First-principles data

| Crystal | System | Method | Remark | Result | measured |
|---|---|---|---|---|---|
| pristine Ru(0001) slab | band of the antisymmetric deformation of CH3 bonded to three Ru (the lower in wavenumber of 2 such; one mode per cell) at the reacting site before the step Me* + H* → CH4 (earlier: CH4 dissociates at a bond to H), in-plane cell area of 1.0 nm² | r2SCAN+rVV10 | not checked against measurements | infrared intensity (per cell, field normal to the surface) 0.1 km/mol | - |
| amorphous phase of Al$_{3}$O$_{3}$N | reaction Al-N + H2O → Al-OH + H-N of one molecule with one Al-N bond, at one 1.88 Å bond picked for a low product, with the attacked Al bonded to 4 O and 1 N, and the leaving N to 4 Al at angles of 89°, 109° and 110° to the bond | rev-vdW-DF2 on r2SCAN+rVV10 geometries | the same calculation in r2SCAN+rVV10 missed its lab check on reaction energies; a learned potential made the glass; other bonds change too; the search is unsure in glasses with a metal; the molecule splits at another bond first; the attacked bond doesn't fully break | reaction energy (from the free gas and the empty glass, negative if favourable) -0.99 eV | - |
| OH-terminated amorphous SiO$_{2}$ (4.1 OH nm⁻²) | adsorbed product of the step O-H* + O-Mo(NtBu)2(NMe2)* → (O)2Mo(NtBu)2* + HNMe2 (earlier: Mo(NtBu)2(NMe2)2 binds at O-H and loses NMe2 as HNMe2), adsorbed at an areal density of 0.69/nm² | r2SCAN on r2SCAN+rVV10 geometries | one small patch, and a learned potential made the glass; the surface is metastable, as it has a lower form; the product may have lower forms | shift of the vacuum level by the adsorbate (relative to the adsorbate-free surface) -0.57 eV | - |
| reaction SiF* + H* → HF* + Si* on Si-terminated MnP-type RhSi(011) (axes b < a < c) | - | r2SCAN+rVV10//rev-vdW-DF2 | the same calculation in rev-vdW-DF2 missed its lab check | activation barrier from the separately adsorbed reactants 2.03 eV | - |
| monoclinic HfO$_{2}$ | Re substitutional on Hf, M$_{tot}$ = 2 μ_B at q = -1, M$_{tot}$ = 3 μ_B at q = -2 | DFT-HSE06 | a lower electronic state was found; one charge is never the lowest (negative U); the spin is unsure; the carrier changes its orbital on the way; one vibration describes it poorly; from an extrapolated curve; such barriers missed their lab check, and real ones can be far lower | classical capture barrier from the configuration-coordinate curves (electron capture at charge -1) 1.06 eV; Marcus capture barrier (electron capture at charge -1) 0.44 eV | - |
| amorphous indium gallium zinc oxide with an atomic ratio of In:Ga:Zn = 3:1:1 | H atom (of a hydroxyl; nearest O at 0.974 and 2.00 Å; its O has Ga at 1.90 Å (which has 4 O), Zn at 2.00 Å (4 O)) at interstitial H (charge -1; as a hydroxyl; nearest metals Ga at 2.4 Å, Zn at 2.7 Å, Ga at 2.8 Å, Zn at 2.8 Å and Zn at 3.0 Å) | HSE06 on r2SCAN geometries | such values missed their lab check, which had only other elements; a learned potential made the glass; it may ionize in a larger cell; metals trap two of the electrons, and in HSE06 such forms are almost never as stable as charge +1; includes a lasting rearrangement of the glass | quadrupole coupling C_Q of ²H 0.271 MHz; field-gradient asymmetry η 0.05 | - |
| the gas-phase dissociative ionization e⁻ + Ir(hfac)(C2H4)2 → Ir(C2H4)2⁺ + hfac + 2 e⁻ | hfac: hexafluoroacetylacetonato | PBE0-D3(BJ)//ωB97X-D3(BJ) | not checked against measurements; a ground state's spin is unsure | thermochemical threshold energy at 0 K 11.49 eV | - |
| MgO | O interstitial, charge -1, spin 1/2, about D3d symmetry, nucleus: Mg with 6 O at 1.85 to 2.25 Å, 1.85 Å from the atom with the most spin, mean of 6 alike | PBEsol on HSE06 geometries | this charge is never the stable one | quadrupole coupling eQVzz/h of ²⁵Mg -17.8 MHz; net spin on the atom (in its Voronoi cell) -0.001 electrons | - |
| MoO2Cl adsorbed on Si-terminated Mo3Si(110) | - | rev-vdW-DF2 | - | zero-point energy change on adsorption 0.04 eV; net Bader charge on the adsorbate -1.82 e; work function change on adsorption (one adsorbate per 1.35 nm²) 0.63 eV; highest harmonic wavenumber of the adsorbate 637 cm-1 | - |
| amorphous indium gallium zinc oxide with an atomic ratio of In:Ga:Zn = 2:2:1 | Ga atom (bonded to 4 O; 2.69 Å from the defect) at interstitial H (charge +1; as a hydroxyl; nearest metals Ga at 2.4 Å, In at 2.5 Å, Ga at 2.7 Å, Ga at 2.8 Å and In at 3.2 Å) | DFT-r2SCAN | not checked against measurements; a learned potential made the glass; without the cell's charged background, about 0.2 eV higher per unit of positive charge; with the core hole its sign may differ | initial-state Ga 1s binding-energy shift (relative to its element's mean in the defect-free film) -0.23 eV; initial-state Ga 1s binding-energy shift (relative to the same atom without the defect) -0.03 eV | - |
| fcc Cu(111) under a graphene monolayer | 89 Å² surface cell | LAK + Boltzmann transport | the same calculation in r2SCAN missed its lab check; the layer has no moiré or disorder to scatter from | diffuseness 1 - p of electron scattering (share of drift momentum lost, 0 if specular) 0.203; added resistivity times thickness per surface of a thick film 2.38 μΩ cm nm | - |
| cubic RuO$_{4}$ | - | optB88-vdW//rev-vdW-DF2 | not checked against measurements | formation energy -0.82 eV/atom | RuO4 (phase not stated): formation enthalpy = -239.3 kJ/mol |
| amorphous InGaZnO$_{4}$ cooled from the melt at 3 K/ps | Zn atom (neighbours O at 1.93, 1.94 and 1.97 Å; H at 1.69 Å; nearest metal Zn at 2.79 Å; 1.69 Å from the defect) at an O vacancy holding one H (charge +1; as H on metal; the missing O was bonded to 1 In, 1 Ga and 1 Zn; nearest metals In at 1.7 Å, Ga at 2.1 Å, Zn at 2.2 Å, Zn at 2.8 Å and Ga at 3.0 Å) | LAK ΔSCF on r2SCAN geometries | not checked against measurements; a learned potential made the glass; without the cell's charged background, about 0.2 eV higher per unit of positive charge | core-level Zn 2p binding-energy shift (relative to its element's mean in the defect-free film) 0.13 eV | - |
| clean (110) surface of tungsten | bis(ethylbenzene)molybdenum adsorbed on a full inhibitor layer of butanethiol (bound by BuSH → C4H9* + S* + ½ H2; 2.7 per nm²), less one molecule per cell,, A = 1.48 nm² per cell | transition-state theory on r2SCAN+rVV10 | not checked against measurements; a structure isn't fully relaxed; with estimated vibrations | Arrhenius activation energy of molecular desorption (250 °C) 1.12 eV; log10 of the prefactor of molecular desorption in s⁻¹ (250 °C) 18.4; log10 of the rate constant of molecular desorption in s⁻¹ (150 °C) 5.1; log10 of the rate constant of molecular desorption in s⁻¹ (250 °C) 7.7; log10 of the rate constant of molecular desorption in s⁻¹ (350 °C) 9.4 | - |
| silicon atom replacing sulfur in a free-standing 1T-HfS$_{2}$ monolayer | - | rev-vdW-DF2 | such values missed their lab check | transition level above valence band (+2/0) 0.96 eV; transition level below conduction band (+2/0) 0.26 eV; transition level relative to the vacuum level (+2/0) -5.56 eV | - |
| reaction Cu(dmap)2* → Cu(dmap)* + dmap* on Al-terminated θ-CuAl2(001) precovered with 3.8 CH3 per nm² | 1.83 nm² cell, dmap: 1-dimethylamino-2-propoxide | r2SCAN+rVV10//rev-vdW-DF2 | the same calculation in rev-vdW-DF2 missed its lab check on clean surfaces' barriers; the surface itself rearranges; the layer rearranges into a higher form than its reference, and a lower one may exist; the saddle has no imaginary mode on a rigid slab; the search may have missed a lower arrangement of the layer | activation barrier from the adsorbed reactant 0.02 eV | - |
| substrate-free ZrO$_{2}$ film 6 cation layers thick, cut parallel to the (001) plane of the monoclinic P21/c crystal | 2 H$_{2}$O adsorbed on each surface per 27 Å² cell | HSE06 on r2SCAN+rVV10 geometries | this method missed its lab check; sensitive to the arrangement of H; the k-mesh can miss a band edge | ionisation energy (from the bulk band edge, mean of both faces) 7.09 eV | - |
| Lu+Ta co-substituted HfO$_{2}$ with the tetragonal P42/nmc structure (cation-site fractions: 12.5% Lu, 12.5% Ta) | unstressed, disorder represented by a single Hf$_{24}$Lu$_{4}$Ta$_{4}$O$_{64}$ quasirandom cell | DFT-HSE06 | not checked against measurements; the tetragonal cell is distorted, and is tetragonal only on average | mean optical permittivity 4.45 | - |
| Si0.5Ge0.5(100)-(2×1), with one Cl on each dimer atom | recoil ejection of GeCl from the surface, kick 25° from the outward normal at a random open azimuth to the group GeCl as a whole, which has 2 Ge-Ge and 1 Ge-Si bonds to the surface and whose Ge lies 2.05 Å below the highest atom, 1.22 nm² cell at 0 K, one trajectory after a recoil of 7.157 eV | r2SCAN molecular dynamics | - | magnetic moment within the GeCl's atomic spheres (at 184.56 fs) 0.24 μB; magnetic moment within the GeCl's atomic spheres (at 228.28 fs) 0.29 μB; magnetic moment within the GeCl's atomic spheres (at 272 fs) 0.30 μB; magnetic moment within the GeCl's atomic spheres (at 315.72 fs) 0.35 μB | - |
| CNH2 adsorbed on Al-terminated Al3Ti(110) | - | rev-vdW-DF2 | this method missed its lab check | formation energy (against CH4(g), NH3(g) and H2(g)) 1.65 eV | - |
| amorphous indium gallium zinc oxide with an atomic ratio of In:Ga:Zn = 1:3:6 | O atom (bonded to 1 In and 2 Zn; to 1 In and 3 Zn without the defect; 3.11 Å from the defect) at interstitial H (charge -1; as a hydroxyl; nearest metals Zn at 2.4 Å, Zn at 2.7 Å, In at 2.7 Å, In at 2.7 Å and In at 2.8 Å) | HSE06 on r2SCAN geometries | such values missed their lab check; a learned potential made the glass; metals trap two of the electrons, and in HSE06 such forms are almost never as stable as charge +1; includes a lasting rearrangement of the glass | quadrupole coupling C_Q of ¹⁷O 4.54 MHz | - |
| clean (110) surface of molybdenum | tricarbonyl(trimethylenemethane)ruthenium adsorbed on a full inhibitor layer of acetylacetone (enol) (bound by Hacac → C5H7O2* + ½ H2; 3.3 per nm²), less one molecule per cell,, surface cell area 1.54 nm², p = 10 Pa | transition-state theory on optB88-vdW//r2SCAN+rVV10 | not checked against measurements; it binds more strongly between the inhibitors; rates may be too high at low temperature; with estimated vibrations | log10 of the equilibrium fractional coverage by the intact molecule, ignoring reactions (250 °C) -7.2 | - |
| aqueous conversion of [Zn(C5H7O2)(OH)(H2O)3] (octahedral, singlet, ligand bound by 2 carbonyl O) to [Zn(C5H7O2)(OH)(H2O)2] (trigonal bipyramidal, singlet, ligand bound by 2 carbonyl O) | balanced by liquid water; ligand, in any protonation state: acetylacetonate | PBE0-D3(BJ)/SMD//B3LYP-D4 with no outer waters | not checked against measurements | standard Gibbs energy change at 25 °C -8.7 kJ/mol | - |
| perovskite SrHfO3 with 2 Ba for Sr in 8 formula units | one quasi-random cell, stress-free, space group P21/m, pseudocubic axes a ≤ b ≤ c | r2SCAN+rVV10 | not checked against measurements | lattice constant a 4.092 Å; lattice constant b 4.094 Å; lattice constant c 4.116 Å; volume per formula unit 68.95 Å³; mean bond angle at the anions that join octahedra 161.6 degrees | - |